compound & space group & system & functional & remark & formation energy [eV] \\
\hline
Sc₅CN₄ & No. 87 & neutral vacant Sc site (next to 2 C and 4 N), 30-atom host supercell, chemical potentials taken from the elemental phases & PBEsol & - & 8.9 \\
TaNb5C3 & R3 & neutral Ta interstitial, 36-atom cell, from the pure elements & r²SCAN+SOC & - & 7.2 \\
HBiSe2O6 & Cmc21 & neutral O vacancy (site 3 of 4), 60-atom cell, from the pure elements & HSE06+D3(BJ) & doubtful: it includes the strain energy of another functional's geometry & 2.5 \\
TaNi6In & P4/mmm & neutral Ni vacancy (next to 4 In and 8 Ni), 32-atom cell, from the pure elements & PBEsol & - & 1.0 \\